Within MACE-MPA-0 (machine-learned potential), a C substitutional on N (C_N) in rock-salt titanium nitride (on 1 of 16 sublattice sites) is found to have a substitutional energy of 1.39 eV.

Within DFT (PBE), a VCoSi(110) slab (space group F-43m) (9.6 Å thick film) is found to have a valence band maximum below the vacuum level of 4.43 eV.

Within DFT (PBEsol), Co3Cu (space group Pm-3m) is found to have a formation energy per atom of 0.13 eV atom⁻¹.

A F substitutional on O (F_O) (site 2 of 4) in Ge3SiO8 (space group P2/m) (12.5% F doping) was studied in r²SCAN+rVV10, where its calculated largest E_g near the Fermi energy equals 1.018 eV and its calculated E_LUMO − E_HOMO equals 0.000 eV.